First-principles data

Mo incorporated on the Zr sublattice (Mo_Zr) (site 1 of 3) in HfZr₅N₆ [No. 187] (substituted fraction x = 1/20) was studied in HSE06, where its density of electronic states g(E) within roughly 0.4 eV on either side of the Fermi level equals 0.208 states/eV per atom.
TaFeB [No. 189] was studied in PBEsol+DMFT, where its largest screened d-shell local moment in the paramagnetic phase equals 0.367 μB, its largest unscreened (instantaneous) d-shell local moment equals 1.738 μB and its mass enhancement m*/m equals 1.424.
Within r²SCAN, a neutral Sc interstitial (Scᵢ) in MgSc₂HfO₆ [No. 146] (40-atom supercell, referenced to the pure elements) is found to have an energy of formation of 3.5 eV.
Au₃GeSb [No. 2] was studied in MACE-MPA-0 (machine-learned potential) (remark: doubtful), where its average volume per atom equals 22 Å3/atom.
Within HSE06, the (001) surface of Nb6Mo5Rh [Immm] (20.3 Å film) is found to have a calculated band gap of 0.0 eV.
The (10-10) surface of Cu2Al [P-3m1] (10.7 Å film) was studied in HSE06 (remark: doubtful: it includes the strain energy of another functional's geometry), where its surface energy per unit area equals 1.7 J/m2.
Within vdW-DF-cx, a sheet of Sn₃Se₄ [No. 166] (2-layer slab) is found to have a work function of 5.1 eV.
Within SCAN+rVV10, L12 NbIr₃ (311) (film thickness 7.0 Å) (remark: doubtful: it includes the strain energy of another functional's geometry) is found to have a surface energy per unit area of 3.9 J/m2.
P incorporated on the Bi sublattice (P_Bi) in InBi [No. 129] (25% P doping) was studied in HSE06, where its density of electronic states g(E) within roughly 0.4 eV on either side of the Fermi level equals 0.302 states/eV per atom.
A (100) film of LaBi₃ (~9 Å thick ({110} of the parent tetragonal lattice), outermost Bi replaced by Pb) was studied in r²SCAN (remark: doubtful), where its density of electronic states g(E) within roughly 0.2 eV on either side of the Fermi level equals 0.599 states/eV per atom.
Cd incorporated on the Tl sublattice (Cd_Tl) in KTl₂TaSe₄ [No. 121] (25% Cd doping) was studied in PBEsol+SOC (remark: doubtful), where its net μ_spin per cell equals 0.264 μB, its maximum local spin moment equals 0.065 μB and its largest orbital moment magnitude on any atom equals 0.006 μB.
Within HSE06, Li incorporated on the Zn sublattice (Li_Zn) (site 1 of 3) in MgLa₂Zn₄Si₃ [No. 21] (substituted fraction x = 1/12) is found to have an energy of substitution of -0.7 eV.
A neutral Cu vacancy defect (Vac_Cu) (site 2 of 2) in YbCuAl₂ [No. 12] (36-atom supercell, referenced to the pure elements) was studied in HSE06 (remark: doubtful: it includes the strain energy of another functional's geometry), where its energy of formation equals 0.9 eV.
Within r2SCAN+rVV10, N substituting for O (next to 2 Pb) in K2PbO3 [Cmc21] (1 in 18) is found to have a net μ_spin per cell of 1 μB and a maximum local spin moment of 0.839 μB.
Within HSE06, a neutral Hf vacancy defect (Vac_Hf) in Hf₃PtAl₃Ge₂ [No. 157] (calculated in a cell of 27 atoms) is found to have a density of electronic states g(E) within roughly 0.4 eV on either side of the Fermi level of 0.413 states/eV per atom.
Ir incorporated on the Co sublattice (Ir_Co) in C15 TaCo₂ [No. 227] (substituted fraction x = 1/16) was studied in r²SCAN, where its energy of substitution equals -0.7 eV.